reactant complex of the gas-phase abstraction Rh(EtCp)(cod) + CH3 → Rh(cyclo[C(CHCH3)CHCHCHCH])(cod) + CH4, doublet; cod: 1,5-cyclooctadiene by PW6B95-D3(BJ)//ωB97X-D3(BJ) (remark: not checked against measurements) → H_rel (298 K, separated reactants as zero) -3.8 kJ/mol
theta-Al2O3, magnesium–hydrogen complex (Mg_Al–H_i), charge -1, spin 1/2, on the Al site with 6 O at a mean 1.93 Å, about C1 symmetry, nucleus: Mg with 6 O at 1.97 to 2.12 Å, part of the defect, 2.52 Å from the atom with the most spin by DD-PBE0 on HSE06 geometries (remark: this charge is never the stable one; the isotropic part lacks core polarization) → isotropic part of the ²⁵Mg hyperfine tensor 0.90 MHz, ²⁵Mg axial hyperfine parameter b (A∥ = a + 2b) -0.15 MHz
the aqueous cleavage of the Sn-N bond of Sn(OH)3-NHSn(OH)3 (a cluster model of the oxidised surface of a nitride of Sn) by HF, 3 further explicit waters, etchant at 1 mol/L, a path on which the metal first binds the new group by r2SCAN-D4/SMD//B3LYP-D4 (remark: this method missed its lab check; the change with temperature is unreliable; the metal has fewer neighbors than in many solids, so may react far more easily than its film; the metal may hold too few waters; ωB97M-V's barriers on metals are below measured ones; forms with a further bridge, which can be much lower, were left out) → log10 of the reaction rate per bond in 1/s from the Eyring equation at 80 °C with 1 M etchant 2.2
amorphous In-Zn-O with In:Zn = 1:1, O atom (bonded to 2 In and 2 Zn at 1.96 to 2.26 Å), pristine structure from quench run 6 by LAK on r2SCAN geometries (remark: such values missed their lab check; a learned potential made the glass) → C_Q(¹⁷O) -1.34 MHz
fluorine-terminated m-ZrO2(-111) with a F surface density of 18.0 nm⁻², ligand transfer F* + SnCl4 → Cl* + SnFCl3, which hands Cl to a top Zr atom (originally bonded to 5 F and 3 O), cell area 1.33 nm² by RPBE//r2SCAN+rVV10 (remark: r2SCAN+rVV10 missed its lab check on barriers; a higher saddle may lie on the way; the saddle may be that of another motion; the starting site has a lower form; the surface is metastable, as it has a lower form) → energy barrier from the adsorbed state 1.51 eV, saddle-point energy relative to the separated reactants 1.91 eV, reverse barrier height referenced to the adsorbed products -0.02 eV
gaseous dmae, name: 2-dimethylaminoethoxyl radical by binary-encounter-Bethe (BEB) theory on G0W0 levels//ωB97X-D3(BJ) (remark: not checked against measurements) → total electron-impact ionization cross section at 10 eV 0.196 Å², total electron-impact ionization cross section at 12 eV 0.661 Å², total electron-impact ionization cross section at 15 eV 1.82 Å², total electron-impact ionization cross section at 20 eV 5.05 Å², total electron-impact ionization cross section at 30 eV 10.1 Å², total electron-impact ionization cross section at 50 eV 14.5 Å²
the reaction HCOOH* → HCO* + OH* on Mo(321) precovered with 3.0 (CH3)3CN per nm², 1.67 nm² cell by harmonic transition-state theory on RPBE//rev-vdW-DF2 (remark: the layer has a lower arrangement that the search missed; counts from the reactant's rearranged layer; the top may be too high, as its layer is in a higher form than the reactant's; the search may have missed a lower arrangement of the layer) → common logarithm of the rate constant of the back reaction in s⁻¹ per site, at 300 °C and unit coverages -9.1
regular silicon–oxygen bond near the interface of nitrided SiO2 on silicon(001), 0.9 Å into the amorphous SiO2 from interface 1, total charge 0, reaction: among the atoms of Si-O + H2O, a step that breaks O-H and forms Si-O and O-H by HSE06 + transition-state theory with a kT/h prefactor (remark: one path at one site in one model; a more direct path may be much lower; a higher saddle may be missing; not checked against measurements) → log10 kr (s⁻¹, ZPE-corrected, T = 125 °C) 6.6, log10 kr (s⁻¹, ZPE-corrected, T = 400 °C) 9.4
Si(110), with one H on each top Si atom, etch step I2(g) → I (on the site's neighbour I) + I (on the site's neighbour Si), with the surface's Si-Si (the named bond) parted (the first reaction of I2 near the Si-Si chain bond of (*Si)(*SiH)SiI2; once the site has reacted with 1 HI), 1.25 nm² cell by RPBE//r2SCAN+rVV10 (remark: not checked against measurements) → E_ads of the reactant (negative if bound) -0.03 eV, reaction energy from separated reactants to product 0.82 eV
rutile GeO2, Pd_i diffusion, path: the lowest for long-range travel along one line, charge 0 by r2SCAN (remark: a rival form or path lies close; not checked against measurements) → ΔVm (> 0 if the migration barrier rises under compression) 1.4 Å³, dE_m/dε for in-plane biaxial strain, (001) plane (ε > 0 in tension) -120 meV/%, lowest (signed) strain coefficient of the migration energy among orientations, under uniaxial tension along [100] -46 meV/%, highest change in migration barrier per unit tensile strain over all orientations, uniaxial stress along [100] -18 meV/%
clean Ge(001) 2×1, reaction SiH2Cl2(g) → SiHCl2* + H* (dissociative adsorption; SiHCl2 goes to the B atom and H to the Ge atom) at the two atoms of one dimer (bare Ge and bare B), surface supercell of 2.56 nm² by r2SCAN+rVV10 (remark: one fragment hasn't reached its own site; other bonds change too) → ΔZPE of reaction (separated reactants → product) -0.01 eV
aqueous Ti–N bond cleavage by H2O in Ti(OH)3-NHTi(OH)3 (oxidized Ti nitride surface cluster), hydrolytic cleavage in neat water with 3 additional explicit waters by ωB97M-V/C-PCM//B3LYP-D4 (remark: this method missed its lab check; includes the metal's uptake of water; the metal may hold too few waters; forms with a further bridge, which can be much lower, were left out) → reactant-complex free energy at 25 °C, referenced to the free reactants -30.3 kJ/mol, relative Gibbs free energy of the Ti–N cleavage TS at 25 °C (separated reactants = 0) -22.5 kJ/mol, Gibbs energy ΔG of the post-reactive complex relative to the reactants at infinite separation (25 °C) -96.5 kJ/mol
Ni(CH2CHCH2)Cp adsorbed on Ni-terminated δ-Ni2Si(100) (axes b < a < c) precovered with 7.6 H per nm², 1.05 nm² cell by RPBE//rev-vdW-DF2 (remark: the same calculation in rev-vdW-DF2 missed its lab check on clean surfaces; it binds differently on the clean surface) → adsorption energy relative to that on the clean surface (positive = destabilized) 1.57 eV
clean Cu(111), Si atom (bonded to 3 O and C) of intact adsorbed (3-aminopropyl)triethoxysilane, coverage = 0.67/nm2 by RPBE ΔSCF on r2SCAN+rVV10 geometries (remark: its lab check passed, but had no case like this; the hole is probably overscreened in this small cell) → Si 2p3/2 binding energy (referenced to the Fermi level, calibrated to one measured line) 101.87 eV
the gas-phase silylation NiCl2 + SiH2Cl2 → Ni(SiHCl2)Cl + HCl by PW6B95-D3(BJ)//ωB97X-D3(BJ) (ωB97X-V for some structures) (remark: not checked against measurements; the saddle lies below the separated products) → H(TS) − H(separated reactants) at 298 K on the singlet (S = 0) surface 69.6 kJ/mol
c-BN, carbon–carbon complex (C_B–C_B), charge -1, spin 1/2, about C1 symmetry, nucleus: B with 4 N at 1.49 to 1.59 Å, 2.81 Å from the atom with the most spin by HSE06 (remark: this charge is never the stable one; in a test radical the isotropic part was over 25% off the all-electron value) → boron-11 hyperfine tensor eigenvalue closest to zero -6.12 MHz, middle ¹¹B hyperfine tensor eigenvalue (ordered by magnitude) -9.25 MHz, largest-magnitude principal value of the ¹¹B hyperfine tensor -11.7 MHz, core spin-polarisation contribution to the ¹¹B Fermi contact term 0.32 MHz
amorphous SiO2 surface with 4.1 OH groups per nm², band of the O-C stretch of CH3 bonded to O (the 2nd highest in wavenumber of 3 such; one mode per cell) at the reacting site before the step O-H* + O-Hf(OMe)3* → (O)2Hf(OMe)2* + MeOH (earlier: Hf(OMe)4 monomer binds at O-H and loses OMe as MeOH), simulation cell of 1.5 nm² by rev-vdW-DF2 (remark: not checked against measurements; one small patch, and a learned potential made the glass) → IIR per cell (E ⊥ surface) 35 km/mol
interstitial O near the interface of amorphous HfO2 on amorphous InGaZnO4, 0.7 Å into the amorphous InGaZnO4 from interface 2, bonded to 1 Hf + 1 In + 1 O at charge +1, bonded to 2 Hf + 1 In at charge -2 by TASK (remark: one site in one model; a metastable level in HSE06; the glass itself may hold the carrier; the same calculation in HSE06 missed its lab check) → Fermi level above the amorphous InGaZnO4 VBM at which charge states 0 and -1 have equal formation energy 1.88 eV
Hf on Si's site near the interface of SiO2 on the polar faces of 4H-SiC, 2.5 Å into the amorphous SiO2 from interface 2, the C face, (000-1), of 4H-SiC against SiO2, at a site bonded to 1 C + 3 O by r2SCAN (remark: one site in one model; includes a wider rearrangement of the stack; its rebonding leaves an atom further out short of a bond; the same calculation in HSE06 missed its lab check) → Fermi level above the 4H-SiC VBM at which charge states +1 and -1 have equal formation energy 1.02 eV, Fermi level above the 4H-SiC VBM at which charge states -1 and -2 have equal formation energy 2.16 eV
Al7ScN8 in Cm, monoclinic, lithium substitutional on aluminum, atomically ordered alloy, substitution at the 2a Wyckoff site, 4 neighbouring N atoms, average site–N distance 1.91 Å by r2SCAN (remark: the spin is unsure) → unpaired electron count at charge +2 2, unpaired electron count at charge +1 1
the reaction SiH2I2* → SiHI2* + H* on Si-terminated NbSi2(10-12) by RPBE//rev-vdW-DF2 (remark: an adsorbate has partly split; the barrier may be far too high, as the top wasn't joined to the reactant; it probably has a faster way to split; no saddle, as the path falls straight to the products; further bonds break past the saddle) → proposed-path barrier height above the adsorbed initial state 0.31 eV
La at the coincidence interface of Mo(001) with TiN(001), one solute atom per 0.79 nm², matched at 8:9 surface cells, rotated by 45°, TiN strained by -0.7% and -0.7% by r2SCAN (remark: not checked against measurements; an idealized interface, with no sites tried inside the TiN) → impurity segregation energy from substitutional solution in bulk molybdenum, energetically most favourable site (negative if bound) -3.19 eV
single Al adatom on bare CoSi2(111), ending in a Si-Co-Si trilayer by r2SCAN+rVV10 (remark: this method missed its lab check on metal adatoms) → E_ads (vs. isolated atom, negative = bound) -4.769 eV
crystalline InGaZnO4 (R3m) at a substitutional Sc doping level of 1.4×10²¹/cm³ (Zn-site fraction 11.1%), crystal with separate Ga and Zn layers, neutral dopants in a periodic supercell, undoped r2SCAN lattice parameters, without SOC by HSE06 on r2SCAN geometries (remark: this method missed its lab check) → calculated ΔEg on doping (host-like band edges) 0.029 eV
nucleophilic cleavage of the Si–O bond in Si(OH)F2-OH by aqueous F⁻, 3 added explicit waters, c(etchant) = 1 mol/L, along the associative path by DLPNO-CCSD(T)/CBS//B3LYP-D4 plus ωB97M-V/SMD solvation (remark: this method missed its lab check) → activation free energy at 25 °C (largest rise from the reactants or any earlier minimum) 86.2 kJ/mol, log10 of the reaction rate per bond in 1/s from the Eyring equation at 25 °C with 1 M etchant -2.3
HfSiO4 in I4_1/amd, tetragonal, silicon–vacancy complex (Si_Hf–V_O), charge -2, atom: O with 2 Si at 1.63 to 1.89 Å and 1 Hf at 2.23 Å, 1.9 Å from the defect by r2SCAN → ground-state q_Bader(O) -1.59 e, Bader charge difference Δq of O (defective minus pristine crystal) -0.11 e
Al(CH3CH(CH2)CH3)2I on D023-ZrAl3(110), Al-terminated by optB88-vdW//rev-vdW-DF2 (remark: the same calculation in rev-vdW-DF2 missed its lab check; some starts fell apart, so it may be short-lived) → E_ads (negative if bound) -1.66 eV, formation energy ΔEf with respect to solid aluminum and gaseous CH4, HI and H2 2.23 eV
free-standing (100) slab of polar orthorhombic (Pca21) Hf0.5Zr0.5O2 with 6 cation layers, polar c axis, Hf planes alternating with Zr planes, every face carrying 1 units of 3 O exchanged for 2 N per 26 Å² cell by r2SCAN+rVV10 (remark: not checked against measurements; the bare film is only metastable) → energy of the substituted film plus released H2O minus that of the bare film plus consumed NH3, per 3 O replaced by 2 N 5.454 eV, ionization potential change ΔI compared with the bare slab (bulk valence band top to vacuum level, both faces averaged) 0.22 eV
reactant complex of the gas-phase oxidative addition CuCp + SiH2Cl2 → CuH(SiHCl2)Cp, 2S+1 = 1 by ωB97X-D3(BJ) → ΔS with respect to the free reactants at 298 K and 1 bar -143.7 J/(mol K), copper–chlorine interatomic distance for the additional bond joining the reactants 2.23 angstrom, Cu-Cl Mayer bond order (extra bond between the reactants) 0.47, net charge of the first reactant fragment from Hirshfeld population analysis -0.06 e
PF3 adsorbed on the Al/Ru termination of RuAl(110) by r2SCAN+rVV10//rev-vdW-DF2 (remark: the same calculation in rev-vdW-DF2 missed its lab check on binding energies; the slab's lower magnetic state isn't used) → ΔG_ads (harmonic approximation, 200 °C, 10 Pa) -1.15 eV, ΔG_ads (harmonic approximation, 300 °C, 10 Pa) -0.90 eV, ΔG_ads (harmonic approximation, 400 °C, 10 Pa) -0.65 eV
amorphous Ga-Zn-O with Ga:Zn = 2:1, O atom (bonded to 3 Ga; 3.89 Å from the defect) at interstitial H (charge +1; as a hydroxyl; nearest metals Zn at 2.3 Å, Ga at 2.4 Å, Zn at 2.8 Å, Ga at 3.0 Å and Ga at 3.1 Å) by r2SCAN (remark: not checked against measurements; a learned potential made the glass; without the cell's charged background, about 0.2 eV higher per unit of positive charge; with the core hole its sign may differ) → O 1s binding energy shift in the initial-state approximation, relative to the O mean in the pristine film 0.47 eV, O 1s BE shift (initial state only, same atom, defective minus pristine) -0.07 eV
hydroxylated monoclinic (-111) HfO2 with surface densities of 2.3 × 10¹⁴ cm⁻² terminal OH, 2.3 × 10¹⁴ cm⁻² bridging OH and 2.3 × 10¹⁴ cm⁻² H2O, surface Hf atom (bonded to 7 O, and to O of the adsorbate; 2.3 Å below the adsorbate-free surface's top heavy atom) beside adsorbed atomic O, coverage = 0.76/nm2 by r2SCAN on r2SCAN+rVV10 geometries → ground-state partial charge on Hf from Bader analysis 2.65 e, Bader charge on core-ionised Hf, counting the hole's positive charge 2.79 e